PBEsol+SOC gives Fe at the Ti position (Fe<sub>Ti</sub>) in geikielite (MgTiO<sub>3</sub>) (1 in every 8 substituted) (remark: doubtful: the run may have ended in a false, metastable or unconverged electronic or spin state) a net μ<sub>spin</sub> per cell of 2.004 μ_B and a maximum atom-resolved spin moment of 1.722 μ_B.
r2SCAN+D3(BJ) predicts that a neutral vacant N site (Va<sub>N</sub>) (next to 3 In and 1 Sc) in ScIn<sub>4</sub>AlN<sub>6</sub> [C2, #5] (cell size N<sub>atoms</sub> = 36) has a net μ<sub>spin</sub> per cell of 0.993 μ_B and a maximum atom-resolved spin moment of 0.083 μ_B.
PBEsol+SOC gives Ta at the Ti position (Ta<sub>Ti</sub>) in Gd<sub>2</sub>Ti<sub>2</sub>O<sub>7</sub> [Fd-3m, #227] (1 in every 8 substituted) (remark: doubtful) a net μ<sub>spin</sub> per cell of 54.84 μ_B, a maximum atom-resolved spin moment of 6.707 μ_B and a largest absolute orbital contribution to an atom's magnetic moment of 0.079 μ_B.
r2SCAN+D3(BJ) predicts that a neutral vacant F site (Va<sub>F</sub>) (site 2 of 2) in AgVF<sub>6</sub> [P4<sub>2</sub>/mcm, #132] (cell size N<sub>atoms</sub> = 32) has a net μ<sub>spin</sub> per cell of 1 μ_B and a maximum atom-resolved spin moment of 0.732 μ_B.
r2SCAN meta-GGA gives a neutral vacant Ti site (Va<sub>Ti</sub>) in anatase (TiO<sub>2</sub>) (cell size N<sub>atoms</sub> = 30) a net μ<sub>spin</sub> per cell of 4 μ_B.
TASK gives W at the In position (W<sub>In</sub>) in hexagonal InGaO<sub>3</sub> [P6<sub>3</sub>/mmc, #194] (1 in every 8 substituted) a net μ<sub>spin</sub> per cell of 2.938 μ_B and a maximum atom-resolved spin moment of 2.368 μ_B.
r2SCAN+rVV10 gives Ag at the Zn position (Ag<sub>Zn</sub>) (site 2 of 2) in MgZn<sub>2</sub>O<sub>3</sub> [P-3m1, #164] (1 in every 16 substituted) a net μ<sub>spin</sub> per cell of 1 μ_B and a maximum atom-resolved spin moment of 0.381 μ_B.
DFT (PBEsol) gives a neutral Hf interstitial in MnHfF6 [Fm-3m] (32-atom cell) a net μ<sub>spin</sub> per cell of 22 μ_B and a maximum atom-resolved spin moment of 4.331 μ_B.
DFT-LDA predicts that Zn substituting for Ga in Ga2SiS [I-42d] (1 in 20) (remark: doubtful) has a net μ<sub>spin</sub> per cell of 0.158 μ_B and a maximum atom-resolved spin moment of 0.014 μ_B.
vdW-DF-C09 gives La at the Mo position (La<sub>Mo</sub>) in 2H-MoS<sub>2</sub> (1 in every 8 substituted) (remark: doubtful) a net μ<sub>spin</sub> per cell of 0.480 μ_B and a maximum atom-resolved spin moment of 0.059 μ_B.
DFT (PBEsol) predicts that a neutral B vacancy in CaB2SnO6 [R-3] (40-atom cell) has a net μ<sub>spin</sub> per cell of 3 μ_B and a maximum atom-resolved spin moment of 0.841 μ_B.
r2SCAN meta-GGA gives K at the Ba position (K<sub>Ba</sub>) in Ba<sub>2</sub>V<sub>2</sub>O<sub>7</sub> [C2/m, #12] (1 in every 6 substituted) a net μ<sub>spin</sub> per cell of 1 μ_B and a maximum atom-resolved spin moment of 0.097 μ_B.
DFT (PBEsol) gives Au at the Pd position (Au<sub>Pd</sub>) in La<sub>2</sub>Pd<sub>2</sub>O<sub>5</sub> [P4<sub>2</sub>/m, #84] (1 in every 8 substituted) a net μ<sub>spin</sub> per cell of 1 μ_B and a maximum atom-resolved spin moment of 0.363 μ_B.
r2SCAN+D3(BJ) predicts that a neutral Bi vacancy in BiSBr [P21/m] (24-atom cell) has a net μ<sub>spin</sub> per cell of 1 μ_B and a maximum atom-resolved spin moment of 0.292 μ_B.
PBEsol+D3(BJ) gives Cd at the Li position (Cd<sub>Li</sub>) in alpha-Li<sub>2</sub>O (doped with 2.5% cadmium) a net μ<sub>spin</sub> per cell of 1 μ_B and a maximum atom-resolved spin moment of 0.130 μ_B.
HSE06 hybrid DFT gives a substitutional phosphorus impurity at the sulfur site in Hg₃SSeTe [Imm2] (substituted fraction x = 1/5) (remark: doubtful) a net μ<sub>spin</sub> per cell of 0.250 μ_B and a maximum atom-resolved spin moment of 0.043 μ_B.
HSE06 hybrid DFT gives a substitutional sulfur impurity at the chlorine site in PbN₃Cl [P2₁/m] (substituted fraction x = 1/6) (remark: doubtful) a net μ<sub>spin</sub> per cell of 1 μ_B.
mBJ predicts that Cl substituting for O in Ba2MgMoO6 [Fm-3m] (1 in 24) (remark: doubtful) has a net μ<sub>spin</sub> per cell of 1 μ_B and a maximum atom-resolved spin moment of 0.330 μ_B.
HSE06 hybrid DFT predicts that a neutral vacant Cu site (Va<sub>Cu</sub>) in CoCu<sub>2</sub>Al<sub>4</sub> [R-3m, #166] (cell size N<sub>atoms</sub> = 28) has a net μ<sub>spin</sub> per cell of 7.041 μ_B and a maximum atom-resolved spin moment of 1.778 μ_B.
r2SCAN meta-GGA gives a neutral vacant H site (Va<sub>H</sub>) (site 1 of 4) in Cs<sub>2</sub>NH<sub>5</sub> [Cm, #8] (cell size N<sub>atoms</sub> = 32) a net μ<sub>spin</sub> per cell of 1 μ_B and a maximum atom-resolved spin moment of 0.035 μ_B.
r2SCAN meta-GGA predicts that Pb substituting for Bi in LuBi2O4At [P4/mmm] (1 in 8) (remark: doubtful) has a net μ<sub>spin</sub> per cell of 0.333 μ_B and a maximum atom-resolved spin moment of 0.085 μ_B.
r2SCAN+D3(BJ) gives a neutral vacant K site (Va<sub>K</sub>) (6-fold site) in K<sub>3</sub>TcC<sub>4</sub>N<sub>4</sub>O<sub>2</sub> [P-1, #2] (cell size N<sub>atoms</sub> = 28) a net μ<sub>spin</sub> per cell of 1 μ_B and a maximum atom-resolved spin moment of 0.270 μ_B.
HSE06 hybrid DFT gives the neutral Sr self-interstitial (Sr<sub>i</sub>) in SrCoSeO<sub>6</sub> [P312, #149] (cell size N<sub>atoms</sub> = 27) (remark: doubtful: the run may have ended in a false, metastable or unconverged electronic or spin state) a net μ<sub>spin</sub> per cell of 1 μ_B and a maximum atom-resolved spin moment of 0.663 μ_B.
r2SCAN meta-GGA predicts that a neutral F interstitial (F<sub>i</sub>) in Mg<sub>3</sub>CdZn<sub>2</sub>O<sub>6</sub> [C222, #21] (cell size N<sub>atoms</sub> = 24) has a net μ<sub>spin</sub> per cell of 1 μ_B and a maximum atom-resolved spin moment of 0.221 μ_B.
rVV10 predicts that vanadium at the Si position in orthorhombic SiS<sub>2</sub> [Ibam, #72] (1 in every 12 substituted) has a net μ<sub>spin</sub> per cell of 1 μ_B and a maximum atom-resolved spin moment of 0.887 μ_B.
DFT (PBEsol) predicts that Ga at the Ge position (Ga<sub>Ge</sub>) in KGeCl<sub>3</sub> [P2<sub>1</sub>/m, #11] (1 in every 6 substituted) has a net μ<sub>spin</sub> per cell of 1 μ_B and a maximum atom-resolved spin moment of 0.257 μ_B.
TASK gives a neutral H interstitial in Ba2MgUO6 [Fm-3m] (40-atom cell) a net μ<sub>spin</sub> per cell of 1 μ_B and a maximum atom-resolved spin moment of 0.601 μ_B.
TM gives a neutral H interstitial (H<sub>i</sub>) in BaZrSiO<sub>5</sub> [C2/c, #15] (cell size N<sub>atoms</sub> = 32) a net μ<sub>spin</sub> per cell of 1 μ_B.
HSE06 hybrid DFT predicts that a neutral vacant Ba site (Va<sub>Ba</sub>) in Ba<sub>2</sub>ZrCrO<sub>6</sub> [I4/mmm, #139] (cell size N<sub>atoms</sub> = 30) has a net μ<sub>spin</sub> per cell of 4 μ_B and a maximum atom-resolved spin moment of 1.821 μ_B.
MS1 gives Pt at the In position (Pt<sub>In</sub>) in wolframite InNbO<sub>4</sub> (1 in every 8 substituted) a net μ<sub>spin</sub> per cell of 1 μ_B and a maximum atom-resolved spin moment of 0.543 μ_B.
HSE06 hybrid DFT predicts that Cu at the Hg position (Cu<sub>Hg</sub>) in CdHgS<sub>2</sub> [R3m, #160] (1 in every 7 substituted) has a net μ<sub>spin</sub> per cell of 1 μ_B and a maximum atom-resolved spin moment of 0.375 μ_B.
r2SCAN meta-GGA gives P substituting for Se (site 4 of 4) in YSeF [P21/m] (1 in 16) a net μ<sub>spin</sub> per cell of 1 μ_B and a maximum atom-resolved spin moment of 0.565 μ_B.